amorphous In-Ga-Zn oxide (In:Ga:Zn = 1:3:2), O atom (bonded to 2 In and 1 Ga; 2.61 Å from the defect) at an O vacancy (charge +2; the missing O was bonded to 2 Ga and 1 Zn; nearest metals Ga at 2.0 Å, Zn at 2.2 Å, Ga at 2.2 Å, Ga at 2.9 Å and Ga at 2.9 Å); r2SCAN (remark: such values missed their lab check; a learned potential made the glass); C_Q(¹⁷O) 4.97 MHz; η (EFG) 0.53
a-In-Zn-O (cation ratio In:Zn = 5:1), O atom (bonded to 4 In at 2.11 to 2.35 Å), quenched structure 3, no defects; r2SCAN (remark: such values missed their lab check; a learned potential made the glass); C_Q(¹⁷O) 2.77 MHz; η (EFG) 0.52
amorphous In-Ga-Zn oxide (In:Ga:Zn = 3:2:1), O atom (bonded to 1 In, 1 Ga and 2 Zn; 2.82 Å from the defect) at interstitial H (charge +1; as a hydroxyl; nearest metals Zn at 2.4 Å, Ga at 2.5 Å, Zn at 2.5 Å, In at 2.9 Å and In at 3.1 Å); HSE06 on r2SCAN geometries (remark: such values missed their lab check; a learned potential made the glass); C_Q(¹⁷O) -3.19 MHz
amorphous In-Ga oxide (In:Ga = 1:5), O atom (bonded to 1 In and 2 Ga; 2.91 Å from the defect) at an O vacancy (charge +2; the missing O was bonded to 3 Ga; nearest metals Ga at 2.2 Å, Ga at 2.3 Å, Ga at 2.3 Å, Ga at 3.4 Å and In at 3.4 Å); r2SCAN (remark: such values missed their lab check; a learned potential made the glass); C_Q(¹⁷O) 5.93 MHz; η (EFG) 0.39
amorphous indium gallium zinc oxide with an atomic ratio of In:Ga:Zn = 1:3:6, O atom (bonded to 1 In and 2 Zn; 3.17 Å from the defect) at interstitial H (charge -1; as a hydroxyl; nearest metals Zn at 2.6 Å, Zn at 2.7 Å, Zn at 2.9 Å, Ga at 3.0 Å and In at 3.2 Å); HSE06 on r2SCAN geometries (remark: such values missed their lab check; a learned potential made the glass; it may ionize in a larger cell; metals trap two of the electrons, and in HSE06 such forms are almost never as stable as charge +1); C_Q(¹⁷O) 4.85 MHz
amorphous Ga-Zn oxide (Ga:Zn = 1:1), O atom (bonded to 1 Ga and 2 Zn; 2.62 Å from the defect) at interstitial H (charge -1; as H on metal; nearest metals Zn at 1.7 Å, Zn at 1.7 Å, Zn at 2.8 Å, Zn at 3.1 Å and Ga at 3.2 Å); HSE06 on r2SCAN geometries (remark: such values missed their lab check; a learned potential made the glass; usually not the lowest form at this charge; the sign means little, as η is near 1); C_Q(¹⁷O) 4.72 MHz
amorphous In2O3, O atom (bonded to 3 In; 2.04 Å from the defect) at an O vacancy (charge +2; the missing O was bonded to 3 In; nearest metals In at 2.2 Å, In at 2.3 Å, In at 2.4 Å, In at 3.1 Å and In at 3.2 Å); HSE06 on r2SCAN geometries (remark: such values missed their lab check; a learned potential made the glass; the sign means little, as η is near 1); C_Q(¹⁷O) 4.38 MHz
a-In-Ga-O (cation ratio In:Ga = 1:1), O atom (bonded to 1 In and 2 Ga; to 1 In and 3 Ga without the defect; 3.74 Å from the defect) at interstitial H (charge -1; as a hydroxyl; nearest metals In at 2.5 Å, In at 2.5 Å, In at 2.6 Å, In at 2.8 Å and Ga at 3.0 Å); LAK on r2SCAN geometries (remark: such values missed their lab check; a learned potential made the glass; metals trap two of the electrons, and in HSE06 such forms are almost never as stable as charge +1; includes a lasting rearrangement of the glass); C_Q(¹⁷O) 5.18 MHz
a-Ga-Zn-O (cation ratio Ga:Zn = 5:1), O atom (bonded to 3 Ga; 3.41 Å from the defect) at interstitial H (charge -1; as H on metal; nearest metals Ga at 1.5 Å, Zn at 2.1 Å, Ga at 2.5 Å, Ga at 2.8 Å and Ga at 2.9 Å); LAK on r2SCAN geometries (remark: such values missed their lab check; a learned potential made the glass; usually not the lowest form at this charge); C_Q(¹⁷O) 3.28 MHz
amorphous Ga-Zn oxide (Ga:Zn = 2:1), O atom (bonded to 2 Ga and 1 Zn at 1.87 to 1.94 Å), defect-free, quenched sample 7; r2SCAN (remark: such values missed their lab check; a learned potential made the glass); C_Q(¹⁷O) 6.43 MHz; η (EFG) 0.18
underdense amorphous InGaZnO4 of density 5.24 g/cm³, O atom (bonded to 1 In, 1 Ga and 2 Zn; to 1 In, 1 Ga and 1 Zn without the defect; 3.69 Å from the defect) at interstitial H (charge +1; as a hydroxyl; nearest metals Ga at 2.4 Å, Ga at 2.6 Å, In at 2.8 Å, In at 3.1 Å and Zn at 3.3 Å); HSE06 on r2SCAN geometries (remark: such values missed their lab check; a learned potential made the glass; includes a lasting rearrangement of the glass); C_Q(¹⁷O) 3.46 MHz
a-In-Zn-O (cation ratio In:Zn = 2:1), O atom (bonded to 3 In and 1 Zn at 1.93 to 2.27 Å), quenched structure 4, no defects; HSE06 on r2SCAN geometries (remark: such values missed their lab check; a learned potential made the glass); C_Q(¹⁷O) -2.81 MHz
amorphous Ga2O3, O atom (bonded to 3 Ga; 3.60 Å from the defect) at interstitial H (charge +1; as a hydroxyl; nearest metals Ga at 2.4 Å, Ga at 2.5 Å, Ga at 2.5 Å, Ga at 2.6 Å and Ga at 3.0 Å); r2SCAN (remark: such values missed their lab check; a learned potential made the glass); C_Q(¹⁷O) 6.15 MHz; η (EFG) 0.21
a-In-Ga-O (cation ratio In:Ga = 3:1), O atom (bonded to 3 In at 2.12 to 2.19 Å), quenched structure 5, no defects; r2SCAN (remark: such values missed their lab check; a learned potential made the glass); C_Q(¹⁷O) 3.02 MHz; η (EFG) 0.87
amorphous In-Ga-Zn oxide (In:Ga:Zn = 2:1:3), O atom (neighbours Zn at 1.86 Å (which has 3 O), Zn at 1.97 Å (4 O), Zn at 2.05 Å (3 O), Zn at 2.07 Å (4 O); 2.51 Å from the defect) at an O vacancy holding two H (charge 0; as two H on metals; the missing O was bonded to 2 In and 2 Zn; nearest metals In at 2.2 Å, In at 2.2 Å, Zn at 2.4 Å, Zn at 3.1 Å and Zn at 3.1 Å); HSE06 on r2SCAN geometries (remark: such values missed their lab check; a learned potential made the glass); C_Q(¹⁷O) -1.31 MHz; η (EFG) 0.88
amorphous indium gallium zinc oxide with an atomic ratio of In:Ga:Zn = 3:1:2, O atom (bonded to 3 In and 1 Zn; 2.69 Å from the defect) at an O vacancy with one H 2.1 Å away (charge -1; as H on metal; the missing O was bonded to 3 In; the metals nearest to the vacant site are In at 1.8 Å, In at 2.1 Å, In at 2.5 Å, In at 3.7 Å and In at 3.7 Å); r2SCAN (remark: such values missed their lab check; a learned potential made the glass; the structure isn't a minimum in HSE06; it may ionize in a larger cell; metals trap two of the electrons, and in HSE06 such forms are almost never as stable as charge +1); C_Q(¹⁷O) 0.98 MHz; η (EFG) 0.76
amorphous In-Ga-Zn oxide (In:Ga:Zn = 1:4:1), O atom (bonded to 3 Ga; 3.55 Å from the defect) at an O vacancy (charge +2; the missing O was bonded to 2 Ga and 1 Zn; nearest metals Ga at 2.2 Å, Zn at 2.5 Å, Ga at 2.9 Å, Ga at 3.0 Å and Ga at 3.2 Å); LAK on r2SCAN geometries (remark: such values missed their lab check; a learned potential made the glass; includes a lasting rearrangement of the glass); C_Q(¹⁷O) 5.10 MHz
amorphous indium gallium zinc oxide with an atomic ratio of In:Ga:Zn = 4:1:1, O atom (bonded to 3 In; to 4 In without the defect; 2.84 Å from the defect) at an O vacancy (charge +2; the missing O was bonded to 2 In and 1 Ga; nearest metals Ga at 2.2 Å, In at 2.3 Å, In at 2.4 Å, Zn at 3.0 Å and In at 3.0 Å); HSE06 on r2SCAN geometries (remark: such values missed their lab check; a learned potential made the glass; includes a lasting rearrangement of the glass); C_Q(¹⁷O) 5.99 MHz
amorphous In-Ga-Zn oxide (In:Ga:Zn = 2:3:1), O atom (bonded to 1 In and 2 Ga; 2.82 Å from the defect) at interstitial H (charge -1; as H on metal; nearest metals Ga at 1.6 Å, In at 1.9 Å, Ga at 2.9 Å, In at 3.3 Å and Ga at 3.4 Å); LAK on r2SCAN geometries (remark: such values missed their lab check; a learned potential made the glass; usually not the lowest form at this charge; includes a lasting rearrangement of the glass); C_Q(¹⁷O) 4.16 MHz
amorphous indium gallium zinc oxide with an atomic ratio of In:Ga:Zn = 10:1:1, O atom (bonded to 3 In; to 3 In and 1 Zn without the defect; 2.98 Å from the defect) at an O vacancy (charge +2; the missing O was bonded to 2 In and 1 Zn; nearest metals Zn at 1.9 Å, In at 2.2 Å, In at 2.3 Å, In at 3.2 Å and In at 3.5 Å); HSE06 on r2SCAN geometries (remark: such values missed their lab check; a learned potential made the glass); C_Q(¹⁷O) 4.21 MHz
a-In-Zn-O (cation ratio In:Zn = 1:3), O atom (bonded to 2 In and 2 Zn; 3.35 Å from the defect) at an O vacancy holding one H (charge -1; as H on metal; the missing O was bonded to 2 In and 2 Zn; nearest metals Zn at 2.1 Å, In at 2.2 Å, In at 2.3 Å, Zn at 2.8 Å and Zn at 3.0 Å); r2SCAN (remark: such values missed their lab check; a learned potential made the glass; it may ionize in a larger cell; metals trap two of the electrons, and in HSE06 such forms are almost never as stable as charge +1); C_Q(¹⁷O) 3.62 MHz; η (EFG) 0.42
amorphous indium gallium zinc oxide with an atomic ratio of In:Ga:Zn = 3:1:1, O atom (bonded to 4 In; 3.10 Å from the defect) at an O vacancy holding one H (charge -1; as H on metal; the missing O was bonded to 3 In and 1 Ga; nearest metals Ga at 1.6 Å, In at 1.8 Å, In at 2.3 Å, In at 2.7 Å and In at 3.4 Å); r2SCAN (remark: such values missed their lab check; a learned potential made the glass; metals trap two of the electrons, and in HSE06 such forms are almost never as stable as charge +1); C_Q(¹⁷O) 2.05 MHz; η (EFG) 0.09
a-Ga-Zn-O (cation ratio Ga:Zn = 1:5), O atom (bonded to 1 Ga and 3 Zn; 2.91 Å from the defect) at an O vacancy with one H 2.6 Å away (charge -1; as H on metal; the missing O was bonded to 1 Ga and 2 Zn; the metals nearest to the vacant site are Zn at 1.4 Å, Zn at 1.5 Å, Zn at 1.8 Å, Ga at 2.5 Å and Zn at 2.9 Å); HSE06 on r2SCAN geometries (remark: such values missed their lab check; a learned potential made the glass; it may ionize in a larger cell; metals trap two of the electrons, and in HSE06 such forms are almost never as stable as charge +1); C_Q(¹⁷O) 2.20 MHz
amorphous In-Zn oxide (In:Zn = 1:2), O atom (bonded to 2 In and 3 Zn; to 2 In and 2 Zn without the defect; 2.53 Å from the defect) at interstitial H (charge -1; as H on metal; nearest metals Zn at 1.6 Å, Zn at 1.9 Å, In at 2.2 Å, Zn at 3.0 Å and In at 3.4 Å); LAK on r2SCAN geometries (remark: such values missed their lab check; a learned potential made the glass; usually not the lowest form at this charge); C_Q(¹⁷O) 1.63 MHz
amorphous In-Zn oxide (In:Zn = 1:5), O atom (bonded to 4 Zn at 1.91 to 2.11 Å), defect-free, quenched sample 4; r2SCAN (remark: such values missed their lab check; a learned potential made the glass); C_Q(¹⁷O) 3.78 MHz; η (EFG) 0.03
amorphous In-Ga-Zn oxide (In:Ga:Zn = 1:2:1), O atom (bonded to 2 In and 1 Ga; 3.90 Å from the defect) at interstitial H (charge +1; as a hydroxyl; nearest metals Ga at 2.5 Å, Zn at 2.5 Å, Zn at 2.6 Å, In at 2.8 Å and Ga at 3.0 Å); HSE06 on r2SCAN geometries (remark: such values missed their lab check; a learned potential made the glass); C_Q(¹⁷O) 5.57 MHz
amorphous indium gallium zinc oxide with an atomic ratio of In:Ga:Zn = 5:1:3, O atom (bonded to 2 In and 2 Zn; 2.98 Å from the defect) at an O vacancy holding one H (charge -1; as H on metal; the missing O was bonded to 3 In and 1 Zn; nearest metals In at 2.0 Å, In at 2.0 Å, Zn at 2.3 Å, In at 2.5 Å and In at 3.7 Å); HSE06 on r2SCAN geometries (remark: such values missed their lab check; a learned potential made the glass; it may ionize in a larger cell; metals trap two of the electrons, and in HSE06 such forms are almost never as stable as charge +1); C_Q(¹⁷O) 2.15 MHz
amorphous In-Ga-Zn oxide (In:Ga:Zn = 1:1:2), O atom (bonded to 1 Ga and 2 Zn; to 1 In, 1 Ga and 2 Zn without the defect; 3.10 Å from the defect) at two interstitial H from a split H2 (charge 0; as one H on metal and a hydroxyl; the metals nearest to either H are Zn at 1.6 Å, Zn at 2.5 Å, In at 2.6 Å, In at 2.6 Å and In at 2.8 Å); HSE06 on r2SCAN geometries (remark: such values missed their lab check; a learned potential made the glass); C_Q(¹⁷O) 2.69 MHz
a-In-Ga-O (cation ratio In:Ga = 2:1), O atom (bonded to 3 In and 1 Ga; 3.85 Å from the defect) at interstitial H (charge -1; as a hydroxyl; nearest metals In at 2.5 Å, Ga at 2.7 Å, In at 2.8 Å, In at 2.8 Å and Ga at 2.9 Å); r2SCAN (remark: such values missed their lab check; a learned potential made the glass; it may ionize in a larger cell; metals trap two of the electrons, and in HSE06 such forms are almost never as stable as charge +1; includes a lasting rearrangement of the glass); C_Q(¹⁷O) 4.86 MHz; η (EFG) 0.55